RPBE//r2SCAN+rVV10 predicts that the reaction CoCp2 → C10H9Co* + H* (by C-H scission, with the H going to the surface's N; CoCp2 = bis(cyclopentadienyl)cobalt) on clean (100) surface of TiN (in-plane cell area 1.16 nm²) (remark: r2SCAN+rVV10 missed its lab check on barriers) has a surface reaction barrier starting from the adsorbed state of 1.32 eV and an apparent activation energy relative to the separated reactants of 1.60 eV. r2SCAN+rVV10 gives the reaction C6H5FN* + H* → FC6H4NH2 at a full inhibitor layer of FC6H4NH2 (bound by FC6H4NH2 + OH* → C6H5NF* + H2O; 3.3 per nm²) on amorphous HfO2 with 6.7 OH per nm² (1.19 nm² cell) (remark: this method missed its lab check on layers' densities and losses; one patch of a glass that a learned potential made) an activation barrier of 1.13 eV, a ΔE_rxn (adsorbed products) of 0.65 eV, an energy change of reaction, with the gaseous product released from the surface of 1.66 eV and a byproduct desorption energy, E_des of 1.01 eV.